| crystal | space group | functional | result |
|---|---|---|---|
| RuSnSb6 | C2/m, No. 12 | r2SCAN+rVV10 | occupation n_4d per Ru atom 7.6; band center ε_4d − E_F of occupied Ru states -2.42 eV; occupation n_5s per Sn atom 1.5; band center ε_5s − E_F of occupied Sn states -7.75 eV; occupation n_5p per Sn atom 2.5; band center ε_5p − E_F of occupied Sn states -4.16 eV |
| Sc4As2SeS | P2/m, No. 10 | DFT (r2SCAN) | occupation n_4p per Se atom 4.8; band center ε_4p − E_F of occupied Se states -5.03 eV; occupation n_3p per S atom 4.8; band center ε_3p − E_F of occupied S states -5.25 eV |
| Cs2SiOSe2 | C2/m | r2SCAN+rVV10 | occupation n_5p per Cs atom 6.0; Cs 5p-band center vs. VBM (occupied states) -7.84 eV; occupation n_3p per Si atom 1.5; Si 3p-band center vs. VBM (occupied states) -5.00 eV; occupation n_2p per O atom 5.1; O 2p-band center vs. VBM (occupied states) -4.38 eV |
| BaCoOsO6 | P312, No. 149 | r2SCAN+U | occupation n_5p per Ba atom 5.9; Ba 5p-band center vs. VBM (occupied states) -11.48 eV; occupation n_3d per Co atom 7.1; Co 3d-band center vs. VBM (occupied states) -2.82 eV; occupation n_5d per Os atom 4.9; Os 5d-band center vs. VBM (occupied states) -5.88 eV |
| La2Pd3GaAs4 | P-4m2, No. 115 | DFT (r2SCAN) | occupation n_5d per La atom 2.0; band center ε_5d − E_F of occupied La states -3.10 eV; occupation n_4f per La atom 0.2; band center ε_4f − E_F of occupied La states -1.80 eV; occupation n_4d per Pd atom 9.2; band center ε_4d − E_F of occupied Pd states -3.74 eV |
| Li2PtTeO6 | Pnn2, No. 34 | DFT (r2SCAN) | occupation n_5d per Pt atom 7.6; Pt 5d-band center vs. VBM (occupied states) -3.66 eV; occupation n_5s per Te atom 0.8; Te 5s-band center vs. VBM (occupied states) -10.31 eV; occupation n_5p per Te atom 1.3; Te 5p-band center vs. VBM (occupied states) -6.25 eV |
| CaCuBN | P4/nmm, No. 129 | DFT (r2SCAN) | occupation n_3d per Cu atom 9.7; band center ε_3d − E_F of occupied Cu states -3.75 eV; occupation n_2p per B atom 2.3; band center ε_2p − E_F of occupied B states -4.67 eV; occupation n_2p per N atom 4.4; band center ε_2p − E_F of occupied N states -4.29 eV |
| RbTlSe | P21/m | r2SCAN+rVV10 | occupation n_4p per Rb atom 6.0; Rb 4p-band center vs. VBM (occupied states) -11.33 eV; occupation n_6s per Tl atom 1.8; Tl 6s-band center vs. VBM (occupied states) -4.96 eV; occupation n_6p per Tl atom 1.3; occupation n_4p per Se atom 4.9 |
| TmMnGe | Pnma | DFT (r2SCAN) | occupation n_4p per Ge atom 3.4; band center ε_4p − E_F of occupied Ge states -2.90 eV |
| SrRhPt | Imma | DFT (r2SCAN) | occupation n_4d per Rh atom 8.6; band center ε_4d − E_F of occupied Rh states -1.86 eV; occupation n_5d per Pt atom 9.1; band center ε_5d − E_F of occupied Pt states -3.16 eV |
| Ca2Pd3Si5 | Ibam, No. 72 | DFT (r2SCAN) | occupation n_4d per Pd atom 9.3; band center ε_4d − E_F of occupied Pd states -4.29 eV; occupation n_3p per Si atom 3.0; band center ε_3p − E_F of occupied Si states -3.70 eV |
| LaMnPdSi2 | I-4m2, No. 119 | DFT (r2SCAN) | occupation n_4d per Pd atom 9.2; band center ε_4d − E_F of occupied Pd states -3.74 eV; occupation n_3p per Si atom 3.1; band center ε_3p − E_F of occupied Si states -3.12 eV |
| CsCl-type ScPt | - | DFT (r2SCAN) | occupation n_3d per Sc atom 1.8; band center ε_3d − E_F of occupied Sc states -3.11 eV; occupation n_5d per Pt atom 9.0; band center ε_5d − E_F of occupied Pt states -3.84 eV |
| Np2ClF6 | Immm, No. 71 | r2SCAN+U | occupation n_6d per Np atom 1.1; band center ε_6d − E_F of occupied Np states -5.83 eV; occupation n_5f per Np atom 3.8; band center ε_5f − E_F of occupied Np states -1.25 eV; occupation n_3p per Cl atom 5.3; band center ε_3p − E_F of occupied Cl states -2.73 eV |
| YAgSn2 | P4/mmm, No. 123 | DFT (r2SCAN) | occupation n_4d per Y atom 2.4; band center ε_4d − E_F of occupied Y states -2.53 eV; occupation n_4d per Ag atom 9.8; band center ε_4d − E_F of occupied Ag states -4.99 eV; occupation n_5s per Sn atom 1.5; band center ε_5s − E_F of occupied Sn states -7.42 eV |
| Y2In2Al | P4/mbm | DFT (r2SCAN) | occupation n_3p per Al atom 2.3; band center ε_3p − E_F of occupied Al states -2.60 eV |
| stannite CuZn2InS4 | I-42m | DFT (r2SCAN) | occupation n_5p per In atom 1.6; occupation n_3p per S atom 5.0; S 3p-band center vs. VBM (occupied states) -3.65 eV |
| C20H18CoN6O10 | P-1, No. 2 | r2SCAN+rVV10 | occupation n_3d per Co atom 7.2; Co 3d-band center vs. VBM (occupied states) -1.85 eV; occupation n_2p per C atom 2.4; C 2p-band center vs. VBM (occupied states) -6.05 eV; occupation n_2p per O atom 4.7; O 2p-band center vs. VBM (occupied states) -5.10 eV |
| Sc6Ag5Ga | Cmmm | DFT (r2SCAN) | occupation n_3d per Sc atom 1.8; band center ε_3d − E_F of occupied Sc states -1.80 eV; occupation n_4d per Ag atom 9.7; band center ε_4d − E_F of occupied Ag states -5.36 eV; occupation n_4s per Ga atom 1.3; band center ε_4s − E_F of occupied Ga states -6.46 eV |
| H-type La2Si2O7 | P-1, No. 2 | DFT (r2SCAN) | occupation n_2p per O atom 5.0; O 2p-band center vs. VBM (occupied states) -2.16 eV |
| ZrTa2AlC2 | P63/mmc | DFT (r2SCAN) | occupation n_4d per Zr atom 2.9; occupation n_5d per Ta atom 3.9; band center ε_5d − E_F of occupied Ta states -3.30 eV; occupation n_3p per Al atom 2.2; band center ε_3p − E_F of occupied Al states -3.20 eV; occupation n_2p per C atom 3.3 |
| SrAg2Al2 | P4/nmm, No. 129 | DFT (r2SCAN) | occupation n_4d per Ag atom 9.8; band center ε_4d − E_F of occupied Ag states -5.45 eV; occupation n_3p per Al atom 2.6; band center ε_3p − E_F of occupied Al states -2.34 eV |
| Mo3Zn2N | P4132 | DFT (r2SCAN) | occupation n_4d per Mo atom 5.3; band center ε_4d − E_F of occupied Mo states -3.12 eV; occupation n_3d per Zn atom 9.9; band center ε_3d − E_F of occupied Zn states -7.84 eV; occupation n_2p per N atom 4.0; band center ε_2p − E_F of occupied N states -6.67 eV |
| V2RuPt8 | C2/m, No. 12 | DFT (r2SCAN) | occupation n_3d per V atom 3.8; band center ε_3d − E_F of occupied V states -2.37 eV; occupation n_4d per Ru atom 7.2; band center ε_4d − E_F of occupied Ru states -2.77 eV; occupation n_5d per Pt atom 8.9; band center ε_5d − E_F of occupied Pt states -3.84 eV |